Pb0.743Ge0.257Te (space group Fm-3m), random alloy
functional: r²SCAN+rVV10
remark: The cell didn't keep the structure that is given, since the atoms of one kind of site moved 0.10 Å together, so its values are those of a distorted form
formation energy: -0.35 eV atom⁻¹

GdTaxNb1−xO4 (x = 0.5) (space group C2/c), random substitutional alloy
functional: DFT-r2SCAN
formation energy: -3.46 eV atom⁻¹

LiCrBr4 (space group P2/m)
functional: r²SCAN+U+rVV10
formation energy: -1.22 eV atom⁻¹

zirconium triselenide (space group P2_1/m)
functional: r²SCAN+rVV10
formation energy: -1.24 eV atom⁻¹

BaMo0.5W0.5O4 (space group I41/a), random alloy
functional: DFT-r2SCAN
formation energy: -2.82 eV atom⁻¹

In1.5Sc0.5O3 (space group Ia-3), random alloy
functional: DFT-r2SCAN
formation energy: -2.33 eV atom⁻¹

CuAlxGa1−xSe2 (x = 0.5) (space group I-42d), random substitutional alloy
functional: DFT-r2SCAN
formation energy: -0.66 eV atom⁻¹

CuInxSc1−xO2 (x = 0.1) (space group R-3m), random substitutional alloy
functional: DFT-r2SCAN
formation energy: -2.46 eV atom⁻¹

HfxZr1−xO2 (x = 0.625) (space group Pbca), random substitutional alloy
functional: DFT-r2SCAN
formation energy: -3.76 eV atom⁻¹

InP1−xSbx (x = 0.111) (space group F-43m), random substitutional alloy
functional: r²SCAN+rVV10
formation energy: -0.32 eV atom⁻¹

V0.25Pd0.75F3 (space group C2/c), random alloy
functional: r²SCAN+U
formation energy: -1.93 eV atom⁻¹

Nb3ReSe8 (space group Cm)
functional: r²SCAN+rVV10
formation energy: -0.89 eV atom⁻¹

Mo3SeBr7 (space group P3m1)
functional: r²SCAN+U+rVV10
formation energy: -0.82 eV atom⁻¹

SrxCa1−xV3O7 (x = 0.875) (space group Pnma), random substitutional alloy
functional: r²SCAN+U
formation energy: -2.71 eV atom⁻¹

Ga1.5B0.5Se3 (space group Cc), random alloy
functional: DFT-r2SCAN
formation energy: -0.53 eV atom⁻¹

Bi4O3(BO3)2 (space group P2_1/c)
functional: DFT-r2SCAN
formation energy: -1.76 eV atom⁻¹

orthorhombic lanthanum titanium trioxide
functional: r²SCAN+U
formation energy: -3.58 eV atom⁻¹

ZnIn2F4 (space group P21/m)
functional: r²SCAN+rVV10
formation energy: -2.09 eV atom⁻¹

Pb0.5Y0.5Te (space group Fm-3m), random alloy
functional: r²SCAN+rVV10
remark: The cell didn't keep the structure that is given, since its atoms moved up to 2.0 Å from their sites, so its values are those of a distorted form
formation energy: -1.02 eV atom⁻¹

KReO2F4 (space group P-42_1m)
functional: r²SCAN+rVV10
formation energy: -2.44 eV atom⁻¹

BaZr0.619Sn0.381O3 (space group Pm-3m), random alloy
functional: DFT-r2SCAN
formation energy: -3.18 eV atom⁻¹

kotoite-type trinickel diborate
functional: r²SCAN+U
formation energy: -1.90 eV atom⁻¹

LaCu0.125Ga0.875O3 (space group R-3c), random alloy
functional: DFT-r2SCAN
formation energy: -2.87 eV atom⁻¹

α-phosphorus(V) nitride (space group C2/c)
functional: DFT-r2SCAN
formation energy: -0.42 eV atom⁻¹
lab value: P3N5 (phase not stated): formation enthalpy -71.4 kcal/mol, or -0.387 eV/atom (relative to white phosphorus)

Sn2TeSe6 (space group C2/m)
functional: r²SCAN+rVV10
formation energy: -0.29 eV atom⁻¹

Sr3Cu2Fe2O5S2 (space group I4/mmm)
functional: DFT-r2SCAN
formation energy: -1.96 eV atom⁻¹

Sm2Ru2O7 pyrochlore
functional: DFT-r2SCAN
formation energy: -2.40 eV atom⁻¹

IrPSeS3 (space group C2/m)
functional: r²SCAN+rVV10
formation energy: -0.35 eV atom⁻¹

Sc2Mo3O12 (space group Pbcn)
functional: DFT-r2SCAN
formation energy: -2.67 eV atom⁻¹

PbSbS2Cl (space group P2_1/m)
functional: r²SCAN+rVV10
formation energy: -0.67 eV atom⁻¹

Ta3BGa (space group P4/mbm), random alloy
functional: DFT-r2SCAN
formation energy: -0.45 eV atom⁻¹

Nb5B6 (space group Cmmm)
functional: DFT-r2SCAN
formation energy: -0.84 eV atom⁻¹